formula, symmetry, functional, incompressibility [GPa]
NiFe2B, Pnma, r²SCAN, 204
Ga16Ir7Sc6, Fm-3m, r²SCAN, 145
IrSb, P63/mmc, r²SCAN, 178
α-bismuth niobate, -, r²SCAN, 88
ErPd3Zn2, P-3m1, r²SCAN, 129
CuNdS2, P21/c, r²SCAN, 81
Hf2MoHg, Fm-3m, r²SCAN, 153
Pt2Si, I4/mmm, LDA, 243
CuFe3Hf2, P63/mmc, r²SCAN, 149
GaCd2CuSeS3, Cm, r²SCAN, 67
VTi7N8, Fm-3m, r²SCAN, 290
Nb2Mg3O8, C2/m, r²SCAN, 118
CdCu2SiTeSe3, Cm, r²SCAN, 63
D03 CoFe3, -, r²SCAN, 202
Cu3Ni4Hf2, C2/m, r²SCAN, 181
ThCu6Si2, P4/mmm, r²SCAN, 144